Calculations on monoclinic La6GeP2S3 (space group C2/m) with r2SCAN+rVV10 yield a mean interband ε2 from 800 to 2500 nm of 3.5. With r2SCAN meta-GGA, we obtain for Zr6PtBi2 (space group P-62m) a mean interband ε2 from 800 to 2500 nm of 34. With r2SCAN meta-GGA, we obtain for Cu3Au2Be2 (space group C2/m) a mean interband ε2 from 800 to 2500 nm of 41. Calculations on Ti2TaSe6 (space group P-31m) with r2SCAN+rVV10 yield a mean interband ε2 from 800 to 2500 nm of 13. Calculations on orthorhombic ordered Hf0.5Zr0.5Ga (space group Amm2) with r2SCAN meta-GGA yield a mean interband ε2 from 800 to 2500 nm of 23. With r2SCAN meta-GGA, we obtain for hexagonal YAgSn (space group P6_3mc) a mean interband ε2 from 800 to 2500 nm of 12. Calculations on tetragonal Ca2AgIn (space group P4/mmm) with r2SCAN meta-GGA yield a mean interband ε2 from 800 to 2500 nm of 16. With r2SCAN meta-GGA, we obtain for hexagonal BaRh2Al9 (space group P6/mmm) a mean interband ε2 from 800 to 2500 nm of 13.